Calculated properties

At the transition-state theory on ωB97M-V//r²SCAN+rVV10 level, the reaction O-H* + Ru(EtCp)2 → O-Ru(EtCp)* + EtCpH (Ru(EtCp)2 = bis(ethylcyclopentadienyl)ruthenium) at a full inhibitor layer of phenol (bound by phenol + OH* → C6H5O* + H2O; 4.1 per nm²), less one molecule per cell, on a-SiO2 (4.1 OH/nm²) (1.45 nm² cell, gas at 10 Pa) (remark: not checked against measurements; from a constrained structure, not a true saddle; one patch of a glass that a learned potential made; the final products' energy is unknown; the slab has a lower form; with estimated vibrations) shows a log10 of the net rate per site in s⁻¹, ignoring competing reactions (150 °C) of -66.8, a log10 of the net rate per site in s⁻¹, ignoring competing reactions (250 °C) of -54.7 and a log10 of the net rate per site in s⁻¹, ignoring competing reactions (350 °C) of -46.4.
According to transition-state theory on r²SCAN+rVV10, tricarbonyl(trimethylenemethane)ruthenium adsorbed on a full inhibitor layer of (dimethylamino)trimethylsilane (bound by SiMe3(NMe2) → SiC3H9* + C2H6N*; 1.1 per nm²), less one molecule per cell, on Mo(110) with a (2×1) array of threefold-coordinated O adatoms at a coverage of 0.5 ML (1.82 nm² cell, gas at 10 Pa) (remark: not checked against measurements; with estimated vibrations) has a log10 of the equilibrium fractional coverage by the intact molecule, ignoring reactions (250 °C) of -6.8.